Calculated properties

When an O atom (neighbours Ga at 1.80 Å (which has 4 O), Zn at 1.92 Å (4 O), Zn at 1.94 Å (2 O); 2.68 Å from the defect) at an O vacancy (charge 0; the missing O was bonded to 1 Ga and 2 Zn; nearest metals Zn at 1.4 Å, Zn at 1.6 Å, Ga at 1.6 Å, Zn at 3.5 Å and Ga at 3.6 Å) in low-density amorphous structure of InGaZnO₄ at 5.24 grams per cubic centimetre is calculated with HSE06 on r2SCAN geometries (remark: such values missed their lab check; a learned potential made the glass), the ¹⁷O quadrupole coupling constant (C_Q) is 5.29 MHz and the η_Q is 0.82.